Computed values

HfZrSn2Se8 (C2), -2% biaxial strain in the (010) plane by DFT-PBE (remark: doubtful) => hole effective mass m_h* harmonically averaged over directions 0.659 mₑ
Ti₂Hf₄CN₅ (P3̄m1, trigonal) by DFT-r2SCAN => ΔE_f -1.71 eV atom⁻¹
ordered Sr₀.₅Ca₀.₅CrBi₂ (P4mm, tetragonal) by DFT-PBE (remark: not the ground state) => average volume per atom 29.5 Å³ per atom
Zr2Mo2InTe8 (Imm2) by MACE-MPA-0 (machine-learned potential) => average volume per atom 28.7 Å³ per atom